NiAgCu2 (P2/m), +2% biaxial strain in the (100) plane, other dimensions held by DFT-r2SCAN → average nearest-neighbor distance 2.621 angstrom, shortest Ni nearest-neighbour distance 2.621 angstrom, maximum distance from Ni to its first-shell neighbors 2.721 angstrom
W₂Fe₃As (P6₃/mmc, #194) by DFT-r2SCAN (remark: doubtful) → E_f 0.06 eV per atom
YLuBi₂ (P4/mmm, #123) by DFT-r2SCAN → mean density of states in a window of roughly ±0.2 eV centred on EF 0.101 states/eV per atom, GH 37.58 GPa, VRH-averaged elastic modulus E 93.12 GPa, elastic stiffness constant C11 107.2 GPa, elastic stiffness constant C12 52.44 GPa, elastic stiffness constant C13 18.56 GPa
Hf₂IrPdSi₂ (P2₁/m, #11) by optPBE-vdW (remark: doubtful: it includes the strain energy of another functional's geometry) → configurational energy (P21/c ordering taken as zero) 9.094 meV per atom
ScTaO₄ (P2₁, #4), applied [100]–[010] shear of +1.5% by rev-vdW-DF2 (remark: doubtful: the cell may not be fully relaxed) → effective mass of electrons 2.05 m₀
CuAu₂Sn₄ (C2/m, #12) by MACE-MPA-0 (machine-learned potential) → volume per atom 23.4 Å^3/atom
AuRhSe₂ (P6₃/mmc, #194), applied [0001]–[112̄0] shear of +4.5% by r²SCAN+rVV10 → theoretical Eg 0.35 eV
Ag₂PbSiO₄ (I4̄, #82), at a pressure of 12 GPa by PBE0 → theoretical min. direct gap 3.263 eV
Hf₆Co₄Cu₅Au (Amm2, #38), at a pressure of 4 GPa by DFT (LDA) → mean density of states in a window of roughly ±0.4 eV centred on EF 0.703 states/eV per atom
MnAu₂Sn (Fm3̄m, #225), under uniaxial strain of +1.5% in the [111] direction by DFT (LDA) → magnetization M 1.01 Bohr magnetons per atom
K₂CaTiSe₄ (P2/m, #10) by PET-MAD-S 1.6 (machine-learned potential) → GH 25.14 GPa, VRH-averaged elastic modulus E 62.22 GPa, polycrystalline Poisson's ratio ν (Hill average) 0.238, vL (polycrystal) 4.423 km/s, polycrystalline shear wave velocity 2.594 km/s, Debye temperature (elastic) 286.2 K
MgB₂GeO₆ (R3̄, #148) by HSE06+BSE → binding energy of the lowest zero-momentum exciton 0.844 eV, lowest dipole-allowed exciton energy 6.004 eV, strong optical absorption onset E_onset at 10 μm⁻¹ 5.872 eV, reflectance (589 nm) 8.658 %, n(589 nm) 1.834